Computed values

- tetragonal WSi2 (I4/mmm), Ti-for-W substitution, doped at 1 in 9, biaxially strained by +2% in the (001) plane: DFT (PBEsol) substitution energy E_sub -0.43 eV
- SiGe7 (Cmm2), P substituting for Ge (site 4 of 4), under -1% of biaxial strain in the (110) plane, 1 in 28: PET-OMat-S (machine-learned potential) substitution energy E_sub 0.10 eV